We ran DFT (PBE) on BaPd2SbBi (space group Pmm2, no. 25) (under biaxial strain of +2.4% in the (001) plane) and found that its volume per atom is 27 Å³/atom.